Computed values

Compound; Symmetry; Method; Result
DyNi2Si2; I4/mmm; r2SCAN; "electrons per atom (filled shells, Dy 5d) 2.3; band centre from the Fermi level (filled shells, Dy 5d) -2.97 eV; electrons per atom (filled shells, Ni 3d) 8.9; band centre from the Fermi level (filled shells, Ni 3d) -2.36 eV; electrons per atom (filled shells, Si 3p) 3.1; band centre from the Fermi level (filled shells, Si 3p) -3.68 eV"
CoNa3O8Sc3; R-3m; r²SCAN+U; "electrons per atom (filled shells, Co 3d) 6.9; band centre from the valence band top (filled shells, Co 3d) -3.22 eV; electrons per atom (filled shells, Sc 3d) 1.2; band centre from the valence band top (filled shells, Sc 3d) -2.30 eV; electrons per atom (filled shells, O 2p) 5.0; band centre from the valence band top (filled shells, O 2p) -1.83 eV"
Sc3Pd12In; P4/mmm; r2SCAN; "electrons per atom (filled shells, Sc 3d) 1.7; band centre from the Fermi level (filled shells, Sc 3d) -2.56 eV; electrons per atom (filled shells, Pd 4d) 9.3; band centre from the Fermi level (filled shells, Pd 4d) -2.66 eV; electrons per atom (filled shells, In 5s) 1.2; band centre from the Fermi level (filled shells, In 5s) -5.62 eV"
Cs3Zr2Cl9; P63/mmc; r²SCAN+rVV10; "electrons per atom (filled shells, Cs 5p) 6.0; band centre from the valence band top (filled shells, Cs 5p) -9.13 eV; electrons per atom (filled shells, Zr 4d) 2.6; band centre from the valence band top (filled shells, Zr 4d) -3.88 eV; electrons per atom (filled shells, Cl 3p) 5.5; band centre from the valence band top (filled shells, Cl 3p) -4.63 eV"
AlLa2Si2; Pbam; r2SCAN; "electrons per atom (filled shells, La 5d) 2.3; band centre from the Fermi level (filled shells, La 5d) -2.21 eV; electrons per atom (filled shells, La 4f) 0.2; band centre from the Fermi level (filled shells, La 4f) -1.61 eV; electrons per atom (filled shells, Al 3p) 1.9; band centre from the Fermi level (filled shells, Al 3p) -2.29 eV"
Fr2Hg3Po2; C2/m; r²SCAN+rVV10; "electrons per atom (filled shells, Hg 5d) 10; band centre from the Fermi level (filled shells, Hg 5d) -7.00 eV; electrons per atom (filled shells, Po 6p) 5.0; band centre from the Fermi level (filled shells, Po 6p) -1.60 eV"
CrO6ScSr2; C2/m; r²SCAN+U; "electrons per atom (filled shells, Sc 3d) 1.3; band centre from the valence band top (filled shells, Sc 3d) -3.12 eV; electrons per atom (filled shells, Cr 3d) 3.9; band centre from the valence band top (filled shells, Cr 3d) -4.06 eV; electrons per atom (filled shells, O 2p) 5.0; band centre from the valence band top (filled shells, O 2p) -2.57 eV"
AgBa3Ga; C2/m; r2SCAN; "electrons per atom (filled shells, Ba 5p) 6.0; band centre from the Fermi level (filled shells, Ba 5p) -14.47 eV; electrons per atom (filled shells, Ag 4d) 9.9; band centre from the Fermi level (filled shells, Ag 4d) -4.93 eV; electrons per atom (filled shells, Ga 4s) 1.4; band centre from the Fermi level (filled shells, Ga 4s) -5.94 eV"
GeO6RuSr; P-31c; r2SCAN; "electrons per atom (filled shells, Ge 4s) 0.6; band centre from the valence band top (filled shells, Ge 4s) -7.34 eV; electrons per atom (filled shells, Ge 4p) 0.9; band centre from the valence band top (filled shells, Ge 4p) -4.85 eV; electrons per atom (filled shells, Ru 4d) 5.4; band centre from the valence band top (filled shells, Ru 4d) -4.64 eV"
LaPd3Sb2; C2/m; r2SCAN; "electrons per atom (filled shells, Sb 5s) 1.5; band centre from the Fermi level (filled shells, Sb 5s) -10.06 eV; electrons per atom (filled shells, Sb 5p) 3.5; band centre from the Fermi level (filled shells, Sb 5p) -3.57 eV"
NiSn(BO3)2; R-3; r²SCAN+U; "electrons per atom (filled shells, Ni 3d) 8.2; band centre from the valence band top (filled shells, Ni 3d) -2.24 eV; electrons per atom (filled shells, Sn 5s) 0.7; band centre from the valence band top (filled shells, Sn 5s) -7.54 eV; electrons per atom (filled shells, Sn 5p) 0.9; band centre from the valence band top (filled shells, Sn 5p) -5.11 eV"
ordered Hg0.5Cd0.5Cl; R-3m; r²SCAN+rVV10; "electrons per atom (filled shells, Hg 5d) 10; band centre from the valence band top (filled shells, Hg 5d) -4.68 eV; electrons per atom (filled shells, Cd 4d) 10; band centre from the valence band top (filled shells, Cd 4d) -9.05 eV; electrons per atom (filled shells, Cl 3p) 5.6; band centre from the valence band top (filled shells, Cl 3p) -4.11 eV"